Simulation summary

r²SCAN run on trigonal InSiSe₃ in P3̄1m finished: shear modulus = 14 GPa, E-modulus = 35 GPa
r²SCAN run on monoclinic BaRh₂Ge₂ in P2₁/c finished: mass density = 7.44 g/cm³, decomposition energy (negative if stable) = 16 meV/atom, cohesion energy = 4.94 eV atom⁻¹, total density of states (TDOS) at E_F = 0.35 per eV per atom
DD-r2SCANH run on tetragonal P₄O₆S₄ in I4̄c2 finished: calculated bandgap = 6.93 eV
r²SCAN run on cubic MnPd₇ in Fm3̄m finished: shear modulus = 57 GPa, E-modulus = 155 GPa
r²SCAN run on CuCd2InS4 in I-42m finished: mass density = 4.75 g/cm³, decomposition energy (negative if stable) = 11 meV/atom, cohesion energy = 3.25 eV atom⁻¹
r2SCAN+rVV10 run on monoclinic LaCF in C2/m finished: shear modulus = 43 GPa, E-modulus = 113 GPa
r²SCAN run on Zr8Bi in Cmcm, (221) surface (remark: perhaps lowered by a distortion) finished: surface formation energy = 1.38 J m-2
r²SCAN run on orthorhombic HgZn₃Te₄ in Pmn2₁, (010) surface plane finished: IP = 5.32 eV
r²SCAN run on C15 ScAl2 in Fd-3m finished: formation energy per atom = -0.53 eV atom⁻¹; vs measured: formation enthalpy = -141.6 kJ/mol (reaction calorimetry)
r²SCAN run on NiRh2O4 in I41/amd finished: average volume per atom = 10.9 Å3/atom
r²SCAN run on orthorhombic Ba₃MgO₄ in Amm2 finished: average volume per atom = 19.8 Å3/atom
GGA-PBEsol run on SrIr4B4 in P42/n, (100) surface finished: surface formation energy = 1.63 J m-2